{"formula": "cubic TiAs", "sg": "F-43m, cubic", "xc": "DFT (LDA)", "volume [Å³/atom]": 22.4}
{"formula": "trigonal ScTaSe2Te2", "sg": "P3m1, trigonal", "xc": "LDA (VWN)", "density of states N(E) averaged over approximately EF ± 0.2 eV [states/eV per atom]": 0.662}